TiNiSi (#216) was studied in GGA-PBEsol, where its birefringence Δn (n_e − n_o) equals 0.000.
Within PET-MAD-S 1.6 (machine-learned potential), a neutral S-site vacancy (V_S) (site 2 of 3) in Pb2SSe (#8) (36-atom cell, from the pure elements) is found to have an energy of formation of 2.80 eV.
Within HSE, a F-on-O substitution (F_O) (5-fold site) in 6H-Ba3SrTa2O9 (1 in 18) (remark: doubtful: a missing or small moment may come from starting with too little spin, or none) is found to have a theoretical maximum bandgap in the neighbourhood of the Fermi energy of 4.721 eV and a theoretical ε(lowest unoccupied) − ε(highest occupied) of 0.000 eV.
A (100) slab of YPdAs (#62) (3.5 Å film) was studied in HISS+SOC, where its ionization potential (IP) equals 2.55 eV.
KRbCoF6 (F-43m) was studied in PBEsol+SOC (remark: doubtful: it includes the strain energy of another functional's geometry), where its formation energy referenced to the Fm-3m phases of Rb2CoF6 and K2CoF6 equals 3.495 meV atom⁻¹.
Mg2SiGeO6 (#12) was studied in vdW-DF2, where its enthalpy of formation equals -2.46 eV per atom.
Br substituting for Cl in CuH3NCl (I213) (1 in 8) was studied in r²SCAN, where its substitution energy E_sub equals 0.37 eV.
TiV3In2 (#38) was studied in PET-OMat-S (machine-learned potential), where its speed of sound (shear waves, polycrystal) equals 2.917 km/s and its Debye temperature derived from elastic moduli equals 377.1 K.
A (101) slab of Co2Pt3Cu (#123) (10.4 Å film) was studied in HSE, where its average DOS within approximately ±0.2 eV of the Fermi level equals 0.335 states/eV per atom, its spin polarisation of the electronic states near the Fermi level equals -19.04 % and its largest single-site spin moment (m_max) equals 2.432 Bohr magnetons.
Within r²SCAN, a (101) slab of MgZr (#129) (8.7 Å film) is found to have a ⟨d_NN⟩ of 3.036 Å, a separation of the film's two opposite outermost atomic planes of 7.311 Å and a shortest interatomic distance of 2.969 Å.
Within GGA-PBEsol, a (110) slab of NbAlC (#129) (11.1 Å film) is found to have a γ_surf of 1.43 J/m^2.
Within PBEsol+DMFT, a (110) slab of FeRh2In (#225) (4.4 Å film) is found to have a maximum PM-phase persistent d-shell moment of 2.945 Bohr magnetons and a maximum instantaneous local moment of a d shell of 3.080 Bohr magnetons.
A 2D sheet of InSb2Te4 was studied in r²SCAN, where its average DOS within approximately ±0.4 eV of the Fermi level equals 0.361 states/eV per atom.
Within optB88-vdW, a Nb-on-Ni substitution (Nb_Ni) in CsCl-type NiAl (1 in 16) is found to have an average DOS within approximately ±0.4 eV of the Fermi level of 0.501 states/eV per atom.
Within MACE-MPA-0 (machine-learned potential), NiAu4 (I4/m) is found to have an average volume per atom of 16.6 Å³ per atom.
SrLa2Cu6 (#191) was studied in PET-OMAD-S (machine-learned potential) (remark: doubtful: it relaxed to a cell whose proportions differ from the given one's by over 8%), where its lowest zone-centre optic mode frequency (negative when imaginary) equals 74.72 cm^-1.
Zr2MnIr2NiAl2 (#115) was studied in r²SCAN, where its a-axis lattice constant equals 4.384 Å and its c equals 6.238 Å.
A sheet of SrCdAsI (R-3m) (1 layer) was studied in r2SCAN+D4, where its enthalpy of formation equals -1.27 eV per atom.
An In-on-W substitution (In_W) in triclinic CuWO4 (#2) (1 in 4) was studied in r²SCAN (remark: not the ground state), where its a-axis lattice constant equals 4.647 Å, its b-axis length equals 4.935 Å, its c equals 5.861 Å, its mean dopant-site bond length (CN = 6) equals 2.210 Å and its change in cell volume per atom equals -0.464 %.
Within r²SCAN, a neutral Cu-site vacancy (V_Cu) in MgScNiCu (#216) (32-atom cell) is found to have an average DOS within approximately ±0.4 eV of the Fermi level of 0.642 states/eV per atom.
W4Ir5Zn (#123) was studied in BEEF-vdW (remark: doubtful: it includes the strain energy of another functional's geometry), where its enthalpy of formation equals -0.27 eV per atom.
Within r²SCAN, neutral B on the Mn site (B_Mn) in MoMn2B4 (#71) (35-atom cell) is found to have a mean radial displacement of the defect's first coordination shell (positive outward) of -0.039 Å and a largest host-atom relaxation distance of 0.136 Å.
Within GGA-PBEsol, Zr2NbAu (P4/mmm) is found to have a theoretical energy band gap of 0.00 eV.
La2Au4Zn2AlGa (C222) was studied in r²SCAN, where its average DOS within approximately ±0.4 eV of the Fermi level equals 0.580 states/eV per atom and its formation energy referenced to the I-4m2 phases of LaAu2ZnAl and LaAu2ZnGa equals -1.961 meV atom⁻¹.